DFT results

compound; symmetry; case; method; VBM depth below vacuum [eV]
HgSnCO(11-20) slab; R3m; 7.2-Å-thick slab; WC; 5.04